compound & space group & method & remark & result \\
\hline
MoZr$_3$Si$_4$O$_{16}$ & No. 25 & r2SCAN meta-GGA & - & largest atomic moment 1.20 μB; magnetisation 0.00 T; lead of parallel spins over the best other order -1 meV per magnetic atom \\
AlCo$_3$Fe$_5$Zr$_3$ & No. 160 & r2SCAN meta-GGA & - & largest atomic moment 2.55 μB; magnetisation 0.91 T; size of the spin polarisation at Fermi level 23 %; lead of parallel spins over the best other order 25 meV per magnetic atom \\
V$_2$S & No. 129 & r2SCAN meta-GGA & the magnetic order is undecided & largest atomic moment 0.71 μB; magnetisation 0.00 T; size of the spin polarisation at Fermi level 0.00 % \\
Ti47VGe47Si & Pm & r2SCAN meta-GGA & the magnetic order is undecided & largest atomic moment 1.03 μB; magnetisation 0.00 T; size of the spin polarisation at Fermi level 8 % \\
Ti$_2$Ga$_3$Y$_3$O$_{12}$ & No. 230 & r2SCAN meta-GGA & the magnetic order is undecided & largest atomic moment 0.70 μB; magnetisation 0.02 T; lead of parallel spins over the best other order 0.0 meV per magnetic atom \\
Cr$_3$MoGe$_4$ & No. 146 & DFT (PBEsol) & - & largest atomic moment 1.02 μB; magnetisation 0.33 T; size of the spin polarisation at Fermi level 26 %; lead of parallel spins over the best other order 7 meV per magnetic atom \\
TcNi$_4$Mg$_{13}$O$_{18}$ & No. 129 & r²SCAN+U & the magnetic order is undecided & largest atomic moment 1.68 μB; magnetisation 0.00 T; lead of parallel spins over the best other order -35 meV per magnetic atom \\
Ni$_2$La$_5$Si$_3$ & No. 6 & r2SCAN meta-GGA & the magnetic order is undecided & largest atomic moment 0.08 μB; magnetisation 0.01 T; size of the spin polarisation at Fermi level 9 % \\